First-principles data

- Sn$_5$SiO$_{12}$P$_2$ [Cc]: r²SCAN+rVV10 bulk modulus K 20 GPa
- BiAsTeSe$_2$ [P3m1]: r²SCAN+D4 total magnetic moment per atom 0.00 Bohr magnetons per atom
- LiSr4B3N6 [Im-3m]: hybrid DFT (HSE06) calculated E$_g$^dir 4.16 eV
- TlGeCl$_3$ [R3c]: r²SCAN, of the electrons alone, at long wavelengths n 1.912, birefringence 0.056